Computed values

Compound	System	Theory	Result
polar orthorhombic (Pca21) ZrO2 with Mg on 3.12% of the cation sites and compensating vacancies on 1.56% of the O sites	(001) layer biaxially strained by +1%, one Zr31MgO63 quasirandom cell, no configurational averaging	r²SCAN+rVV10	effective coordination number of Mg 5.3; average bond length of Mg 2.100 Å; effective coordination number of Zr 6.6; average bond length of Zr 2.149 Å; effective coordination number of O 3.4; average bond length of O 2.147 Å
polar orthorhombic (Pca21) HfO2 with Mg on 3.12% of the cation sites and compensating vacancies on 1.56% of the O sites	(001) film at +1% biaxial strain, one quasi-random Hf31MgO63 cell	r²SCAN+rVV10	effective coordination number of Mg 5.4; average bond length of Mg 2.105 Å; effective coordination number of Hf 6.7; average bond length of Hf 2.135 Å; effective coordination number of O 3.4; average bond length of O 2.134 Å